Simulation summary

r²SCAN gives Cu2ZnSiTe3S (No. 8) a strongest Raman line of 221 cm-1, a strongest Raman line percent of area of 43, a strongest Raman line efficiency of 14000 ×10⁻⁹ per cm per sr, a total Raman efficiency of 33000 ×10⁻⁹ per cm per sr and a mean electronic permittivity of 9.95.

r²SCAN predicts that Sr2TeF2 (No. 139) has a mean phonon frequency (Sr) of 126 cm-1, a mean phonon frequency (Te) of 84 cm-1 and a mean phonon frequency (F) of 249 cm-1.